compound & space group & method & result \\
\hline
Cs2GeTe4 & Pnma & r2SCAN+rVV10 & bulk modulus 17 GPa \\
Ni5P4 & P63mc & r2SCAN & interband ε2 (3 eV) 13; interband ε2 (5 eV) 9.9 \\
K2ZrSi2O7 & P21/c & HSE06 & calculated band gap 6.46 eV \\
Fe2O7P2 & P-1 & r2SCAN+U & shear modulus 51.1 GPa; Young's modulus 133 GPa; Poisson ratio 0.30; density 3.85 g/cm³; hydrostatic bulk modulus 92.8 GPa; universal anisotropy index 2.0 \\
TiNiRhGe & I-4m2 & r2SCAN & field gradient Vzz (Ti) 0.49 ×10²¹ V/m²; field gradient's asymmetry (Ti) 0.00; quadrupole coupling size (Ti) 2.92 MHz; highest NQR line (Ti) 0.627 MHz; field gradient Vzz (Ni) -2.30 ×10²¹ V/m²; field gradient's asymmetry (Ni) 0.00 \\
AsCuO4 & C2/c & r2SCAN shifted to the HSE06 gap & refractive index at 589 nm (along b) 2.11; refractive index at 589 nm (at 41° from c) 2.30; refractive index at 589 nm (at 34° from a) 2.41 \\
Fe6CoRu & R-3m & r2SCAN & nearest neighbours (Fe–Co) 2.44 Å; nearest neighbours (Fe–Fe) 2.44 Å; nearest neighbours (Fe–Ru) 2.52 Å \\
Ba2Al2O5 & Imma & r2SCAN & r2SCAN gap without the coupling 3.22 eV \\
LaMnCoGe2 & I-4m2 & r2SCAN & nearest neighbours (Co–Ge) 2.47 Å; nearest neighbours (Mn–Ge) 2.47 Å; nearest neighbours (La–Ge) 3.23 Å \\
MgPt2O6 & P-31m & r2SCAN & field gradient Vzz (Mg) 0.19 ×10²¹ V/m²; field gradient's asymmetry (Mg) 0.00; quadrupole coupling size (Mg) 0.900 MHz; highest NQR line (Mg) 0.270 MHz; field gradient Vzz (O) -9.56 ×10²¹ V/m²; field gradient's asymmetry (O) 0.52 \\
Br8Cs2PaTl & P2/m & r2SCAN+rVV10 & field gradient Vzz (Cs) -7.52 ×10²¹ V/m²; field gradient's asymmetry (Cs) 0.54; quadrupole coupling size (Cs) 0.624 MHz; highest NQR line (Cs) 0.130 MHz; field gradient Vzz (Tl) -25.5 ×10²¹ V/m²; field gradient's asymmetry (Tl) 0.24 \\
C13H14O5 & P21 & r2SCAN+rVV10 shifted to the HSE06 gap & refractive index at 589 nm (along b) 1.67; refractive index at 589 nm (at 35° from c) 1.67; refractive index at 589 nm (at 41° from a) 1.72 \\